Simulation summary

According to DFT (r2SCAN), a zinc dopant on a magnesium site (site 5 of 5) in monoclinic Mg5In [C2, no. 5] (1 in 50) has an a-axis lattice constant of 3.231 angstrom, a lattice parameter b of 16.34 angstrom, a cell length c of 5.099 angstrom, an average distance from the impurity site to the 12 nearest atoms of 3.120 angstrom and a change in average atomic volume of -0.654 %.
At the DFT-PBEsol level, the (11-20) surface of SrAl [R-3m] (8.9 Å film) shows a near-Fermi-level density of states (DOS, window half-width ≈ 0.2 eV) of 1.081 states/eV per atom.
According to DFT (r2SCAN), B substituting for P (site 1 of 2) in hexagonal ZrP [P63/mmc] (1 in 16) has a near-Fermi-level density of states (DOS, window half-width ≈ 0.4 eV) of 0.313 states/eV per atom.
According to r2SCAN+rVV10, a (100)-oriented tetragonal FePt2Ni surface [I-4m2, no. 119] (7.4 Å film) has a calculated E_gap of 0.00 eV.